Computed values

r²SCAN gives delafossite CuRhO₂ a mean Bader charge (Cu) of 0.61 e, a mean Bader charge (Rh) of 1.36 e and a mean Bader charge (O) of -0.99 e. r²SCAN predicts that Y6RuSe5 (C2/m) has a mean Bader charge (Y) of 1.71 e, a mean Bader charge (Ru) of -2.75 e and a mean Bader charge (Se) of -1.50 e.